Formula & Symmetry & Method & Result \\
\hline
Ba4RhI4 & C2/m & r2SCAN+rVV10 & Im ε_inter at ħω = 3 eV 3.9; Im ε_inter at ħω = 5 eV 3.0 \\
Sc₂MgCBi & P4/mmm & DFT-r2SCAN & Im ε_inter at ħω = 3 eV 16; Im ε_inter at ħω = 5 eV 8.2 \\
Zr4CP2N & P-3m1 & DFT-r2SCAN & Im ε_inter at ħω = 0.5 eV 26; Im ε_inter at ħω = 0.75 eV 16; Im ε_inter at ħω = 1 eV 23; Im ε_inter at ħω = 1.25 eV 25; Im ε_inter at ħω = 1.5 eV 23; Im ε_inter at ħω = 2 eV 15 \\
LaYAl₂ & Imm2 & DFT-r2SCAN & Im ε_inter at ħω = 3 eV 13; Im ε_inter at ħω = 5 eV 7.6 \\
Ru₃CuGa₄ & Pmmm & DFT-r2SCAN & Im ε_inter at ħω = 3 eV 13; Im ε_inter at ħω = 5 eV 7.6 \\
Hf₃NiAl₂N & Fd3̄m & DFT-r2SCAN & Im ε_inter at ħω = 0.5 eV 47; Im ε_inter at ħω = 0.75 eV 41; Im ε_inter at ħω = 1 eV 46; Im ε_inter at ħω = 1.25 eV 38; Im ε_inter at ħω = 1.5 eV 26; Im ε_inter at ħω = 2 eV 18 \\
LaCo & R3̄m & r2SCAN+rVV10 & Im ε_inter at ħω = 0.5 eV 36; Im ε_inter at ħω = 0.75 eV 25; Im ε_inter at ħω = 1 eV 30; Im ε_inter at ħω = 1.25 eV 27; Im ε_inter at ħω = 1.5 eV 28; Im ε_inter at ħω = 2 eV 23 \\
ScCuP₂ & Fmm2 & DFT-r2SCAN & Im ε_inter at ħω = 0.5 eV 13; Im ε_inter at ħω = 0.75 eV 19; Im ε_inter at ħω = 1 eV 18; Im ε_inter at ħω = 1.25 eV 21; Im ε_inter at ħω = 1.5 eV 19; Im ε_inter at ħω = 2 eV 21 \\
TaVMo₃ & Cmcm & DFT-r2SCAN & Im ε_inter at ħω = 3 eV 21; Im ε_inter at ħω = 5 eV 18 \\
Zr₃TiO & Pm3̄m & DFT-r2SCAN & Im ε_inter at ħω = 0.5 eV 32; Im ε_inter at ħω = 0.75 eV 43; Im ε_inter at ħω = 1 eV 26; Im ε_inter at ħω = 1.25 eV 26; Im ε_inter at ħω = 1.5 eV 30; Im ε_inter at ħω = 2 eV 28 \\
MgZr₂TiN & P4/mmm & DFT-r2SCAN & Im ε_inter at ħω = 3 eV 15; Im ε_inter at ħω = 5 eV 5.9 \\
Sr3Ca4Sn3N2 & Cmmm & DFT-r2SCAN & Im ε_inter at ħω = 3 eV 10; Im ε_inter at ħω = 5 eV 5.8 \\
Y₂Zn₁₂Ga₅ & R3̄m & DFT-r2SCAN & Im ε_inter at ħω = 0.5 eV 139; Im ε_inter at ħω = 0.75 eV 88; Im ε_inter at ħω = 1 eV 62; Im ε_inter at ħω = 1.25 eV 50; Im ε_inter at ħω = 1.5 eV 44; Im ε_inter at ħω = 2 eV 34 \\
ordered Hf₀.₈Zr₀.₂C & I4/m & DFT-r2SCAN & Im ε_inter at ħω = 0.5 eV 26; Im ε_inter at ħω = 0.75 eV 30; Im ε_inter at ħω = 1 eV 25; Im ε_inter at ħω = 1.25 eV 20; Im ε_inter at ħω = 1.5 eV 17; Im ε_inter at ħω = 2 eV 14 \\
Sr₂ZnIn₄Ga₃ & P4̄m2 & DFT-r2SCAN & Im ε_inter at ħω = 0.5 eV 41; Im ε_inter at ħω = 0.75 eV 21; Im ε_inter at ħω = 1 eV 18; Im ε_inter at ħω = 1.25 eV 24; Im ε_inter at ħω = 1.5 eV 27; Im ε_inter at ħω = 2 eV 27 \\
La₄C₅ & Pbam & DFT-r2SCAN & Im ε_inter at ħω = 0.5 eV 29; Im ε_inter at ħω = 0.75 eV 27; Im ε_inter at ħω = 1 eV 16; Im ε_inter at ħω = 1.25 eV 11; Im ε_inter at ħω = 1.5 eV 10; Im ε_inter at ħω = 2 eV 8.3 \\